Ni₄Au₂Sn₇ (C2/m, no. 12), (100) slab, 19.7 Å film | DFT-HSE06 | density of states within about 0.2 eV of the Fermi energy: 0.346 states/eV per atom